Calculated properties

## H-passivated Ge(111) slab, one H per top Ge atom, with 9.6 H per square nanometre adsorbed on it, removal of one surface atom as GeH2(g), in-plane supercell area: 1.25 nm2
rev-vdW-DF2//r2SCAN+rVV10 results
remark: not checked against measurements; a rebuilt layer, which a real surface needn't reach; an upper bound
energy cost of removal at the easiest site found, with any ligands abstracted from the surface: 2.01 eV

## a-LaAlO₃, reaction Al-O + H2O → Al-OH + H-O of one molecule with one Al-O bond, for cleavage of an individual 1.71 Å Al–O bond chosen for a low-lying transition state, target Al bearing 4 O, departing O shared by 1 Al and 2 La at 128° and 130° to that bond
r2SCAN on r2SCAN+rVV10 geometries results
remark: barely checked against measurements; a learned potential made the glass; other bonds change too; probably about 0.2 eV too low, to judge by coupled cluster on molecules; the search is unsure in glasses with a metal; includes the molecule's move from another atom, where it may react more easily; the attacked bond doesn't fully break
energy barrier relative to the most stable pre-reaction complex at the bond: 0.29 eV

## amorphous In-Zn oxide (In:Zn = 1:3), O atom (bonded to 1 In and 3 Zn; 2.91 Å from the defect) (the higher in coupling of 2 such) at an O vacancy holding two H (charge 0; as two H on metals; the missing O was bonded to 4 Zn; nearest metals Zn at 1.7 Å, Zn at 2.0 Å, Zn at 2.5 Å, Zn at 3.1 Å and Zn at 3.4 Å)
DFT-r2SCAN results
remark: such values missed their lab check; a learned potential made the glass; includes a lasting rearrangement of the glass
¹⁷O QCC (C_Q): 2.21 MHz
electric field gradient asymmetry parameter: 0.83

## adsorbate-free cubic-phase TaN(100) with structural distortion, C atom (bonded to 3 H and C; one of 2 alike) of intact adsorbed acetylacetone (enol), adsorbate coverage of 0.65 per nm²
r2SCAN ΔSCF on r2SCAN+rVV10 geometries results
remark: not checked against measurements; the thin slab distorts; the surface is metastable, as it has a lower form; the slab is probably too thin, so it may be 0.4 eV off; at best metastable, as a reacted form is lower
core-level C 1s binding-energy shift (relative to C bonded to 3 H and C in gaseous Hacac, a mean over 2 such atoms, after adding the adsorbate-free surface's work function): -2.42 eV
initial-state part of the C 1s shift (relative to C bonded to 3 H and C in gaseous Hacac, a mean over 2 such atoms, after adding the adsorbate-free surface's work function): -0.37 eV
final-state (screening) part of the C 1s shift (relative to C bonded to 3 H and C in gaseous Hacac, a mean over 2 such atoms, after adding the adsorbate-free surface's work function): -2.05 eV